DFT results

Within DFT (r2SCAN), a Zn atom (bonded to 4 O; 3.79 Å from the defect) at interstitial H (charge -1; as H on metal; nearest metals Ga at 1.5 Å, Ga at 1.9 Å, Ga at 3.1 Å, Ga at 3.6 Å and In at 3.8 Å) in amorphous 2:3:1 indium-gallium-zinc oxide (remark: such values missed their lab check; a learned potential made the glass; usually not the lowest form at this charge; includes a lasting rearrangement of the glass) is found to have a quadrupole coupling C_Q of ⁶⁷Zn of 12.0 MHz and a field-gradient asymmetry η of 0.46.
Within DFT (r2SCAN), a Zn atom (bonded to 4 O; 2.62 Å from the defect) at interstitial H (charge -1; as H on metal; nearest metals Ga at 1.6 Å, In at 2.5 Å, In at 2.5 Å, Zn at 2.6 Å and Ga at 2.6 Å) in InGaZnO4 (amorphous, low density, 5.53 g/cm³) (remark: such values missed their lab check; a learned potential made the glass; usually not the lowest form at this charge) is found to have a quadrupole coupling C_Q of ⁶⁷Zn of 36.4 MHz and a field-gradient asymmetry η of 0.13.
Within LAK on r2SCAN geometries, a Zn atom (bonded to 4 O; 3.02 Å from the defect) at an O vacancy holding one H (charge +1; as H on metal; the missing O was bonded to 2 Ga and 2 Zn; nearest metals Zn at 1.8 Å, Zn at 2.0 Å, Ga at 2.5 Å, Zn at 3.0 Å and Ga at 3.0 Å) in non-crystalline Ga-Zn oxide of metal composition Ga:Zn = 1:1 (remark: such values missed their lab check; a learned potential made the glass) is found to have a quadrupole coupling C_Q of ⁶⁷Zn of 25.4 MHz.
Within DFT (r2SCAN), a Zn atom (bonded to 4 O; 3.95 Å from the defect) at an O vacancy (charge 0; the missing O was bonded to 2 In, 1 Ga and 1 Zn; nearest metals Ga at 1.6 Å, In at 1.8 Å, Zn at 2.3 Å, In at 2.7 Å and In at 3.5 Å) in amorphous In-Ga-Zn oxide (In:Ga:Zn = 5:1:6) (remark: such values missed their lab check; a learned potential made the glass) is found to have a quadrupole coupling C_Q of ⁶⁷Zn of -20.7 MHz and a field-gradient asymmetry η of 0.62.
Within HSE06 on r2SCAN geometries, a Zn atom (bonded to 4 O; 2.27 Å from the defect) at an O vacancy (charge +2; the missing O was bonded to 4 Zn; nearest metals Zn at 2.1 Å, Zn at 2.3 Å, Zn at 2.3 Å, Zn at 2.4 Å and Zn at 2.9 Å) in non-crystalline Ga-Zn oxide of metal composition Ga:Zn = 1:5 (remark: such values missed their lab check; a learned potential made the glass) is found to have a quadrupole coupling C_Q of ⁶⁷Zn of -29.8 MHz.
Within LAK on r2SCAN geometries, a Zn atom (bonded to 4 O at 1.89 to 2.06 Å) in amorphous 1:3:2 indium-gallium-zinc oxide (melt-quench model no. 2, without defects) (remark: such values missed their lab check; a learned potential made the glass) is found to have a quadrupole coupling C_Q of ⁶⁷Zn of -19.9 MHz.
A Zn atom (bonded to 3 O; to 4 O without the defect; 2.89 Å from the defect) at interstitial H (charge -1; as H on metal; nearest metals Ga at 1.5 Å, Zn at 2.2 Å, Zn at 2.3 Å, Zn at 2.9 Å and Zn at 3.4 Å) in non-crystalline Ga-Zn oxide of metal composition Ga:Zn = 1:2 was studied in HSE06 on r2SCAN geometries (remark: such values missed their lab check; a learned potential made the glass; usually not the lowest form at this charge), where its quadrupole coupling C_Q of ⁶⁷Zn equals 46.6 MHz.
A Zn atom (bonded to 4 O at 1.93 to 2.08 Å) in amorphous 2:1:2 indium-gallium-zinc oxide (melt-quench model no. 3, without defects) was studied in LAK on r2SCAN geometries (remark: such values missed their lab check; a learned potential made the glass; the sign means little, as η is near 1), where its quadrupole coupling C_Q of ⁶⁷Zn equals -25.8 MHz.
Within DFT (r2SCAN), a Zn atom (bonded to 4 O; 2.95 Å from the defect) at an O vacancy holding two H (charge 0; as two H on metals; the missing O was bonded to 3 In and 1 Zn; nearest metals Zn at 1.9 Å, In at 2.1 Å, In at 2.2 Å, In at 2.7 Å and Zn at 3.2 Å) in non-crystalline In-Zn oxide of metal composition In:Zn = 1:1 (remark: such values missed their lab check; a learned potential made the glass) is found to have a quadrupole coupling C_Q of ⁶⁷Zn of 10.6 MHz and a field-gradient asymmetry η of 0.46.
Within LAK on r2SCAN geometries, a Zn atom (bonded to 5 O; 3.83 Å from the defect) at interstitial H (charge -1; as a hydroxyl; nearest metals In at 2.5 Å, Zn at 2.7 Å, In at 2.7 Å, In at 2.8 Å and In at 3.1 Å) in amorphous 3:1:1 indium-gallium-zinc oxide (remark: such values missed their lab check; a learned potential made the glass; it may ionize in a larger cell; metals trap two of the electrons, and in HSE06 such forms are almost never as stable as charge +1; includes a lasting rearrangement of the glass) is found to have a quadrupole coupling C_Q of ⁶⁷Zn of 29.0 MHz.
Within HSE06 on r2SCAN geometries, a Zn atom (bonded to 4 O; to 5 O without the defect; 3.59 Å from the defect) at an O vacancy holding one H (charge -1; as H on metal; the missing O was bonded to 1 In and 2 Ga; nearest metals Ga at 1.9 Å, In at 2.5 Å, Ga at 2.7 Å, In at 3.0 Å and In at 3.6 Å) in amorphous 1:2:1 indium-gallium-zinc oxide (remark: such values missed their lab check; a learned potential made the glass; metals trap two of the electrons, and in HSE06 such forms are almost never as stable as charge +1; includes a lasting rearrangement of the glass) is found to have a quadrupole coupling C_Q of ⁶⁷Zn of 36.8 MHz.
Within LAK on r2SCAN geometries, a Zn atom (bonded to 4 O and 1 H; to 4 O without the defect; 2.20 Å from the defect) at interstitial H (charge -1; as H on metal; nearest metals In at 1.8 Å, In at 1.9 Å, Zn at 2.2 Å, Zn at 2.9 Å and Zn at 3.2 Å) in amorphous 1:1:2 indium-gallium-zinc oxide (remark: such values missed their lab check; a learned potential made the glass; usually not the lowest form at this charge; includes a lasting rearrangement of the glass) is found to have a quadrupole coupling C_Q of ⁶⁷Zn of -18.0 MHz.
Within DFT (r2SCAN), a Zn atom (with a share of the trapped electrons; neighbours O at 1.88, 2.04 and 2.25 Å; nearest metal In at 2.86 Å; 1.59 Å from the defect) at an O vacancy (charge 0; the missing O was bonded to 2 In and 2 Zn; nearest metals Zn at 1.6 Å, In at 1.9 Å, In at 2.2 Å, Zn at 2.4 Å and In at 3.5 Å) in amorphous 2:1:1 indium-gallium-zinc oxide (remark: such values missed their lab check; a learned potential made the glass; the sign means little, as η is near 1) is found to have a quadrupole coupling C_Q of ⁶⁷Zn of 24.0 MHz and a field-gradient asymmetry η of 0.96.
Within DFT (r2SCAN), a Zn atom (bonded to 4 O at 1.99 to 2.09 Å) in non-crystalline In-Zn oxide of metal composition In:Zn = 1:5 (melt-quench model no. 1, without defects) (remark: such values missed their lab check; a learned potential made the glass) is found to have a quadrupole coupling C_Q of ⁶⁷Zn of 28.5 MHz and a field-gradient asymmetry η of 0.36.
Within DFT (r2SCAN), a Zn atom (bonded to 5 O; to 4 O without the defect; 3.84 Å from the defect) at interstitial H (charge -1; as a hydroxyl; nearest metals Zn at 2.4 Å, Zn at 2.5 Å, Zn at 2.6 Å, Ga at 2.6 Å and Zn at 3.0 Å) in amorphous 1:3:6 indium-gallium-zinc oxide (remark: such values missed their lab check; a learned potential made the glass; metals trap two of the electrons, and in HSE06 such forms are almost never as stable as charge +1; includes a lasting rearrangement of the glass) is found to have a quadrupole coupling C_Q of ⁶⁷Zn of 31.4 MHz and a field-gradient asymmetry η of 0.72.
A Zn atom (bonded to 4 O; 3.77 Å from the defect) at an O vacancy (charge +2; the missing O was bonded to 2 In, 1 Ga and 1 Zn; nearest metals In at 1.9 Å, Zn at 2.0 Å, Ga at 2.4 Å, In at 2.6 Å and Zn at 3.2 Å) in amorphous 1:1:4 indium-gallium-zinc oxide was studied in DFT (r2SCAN) (remark: such values missed their lab check; a learned potential made the glass), where its quadrupole coupling C_Q of ⁶⁷Zn equals 13.0 MHz and its field-gradient asymmetry η equals 0.81.